Calculated properties

GW (G₀W₀@r²SCAN) predicts that SnSi$_4$O$_9$ in C2 (at a pressure of 1.5 GPa) has a theoretical minimum direct band gap of 5.484 eV.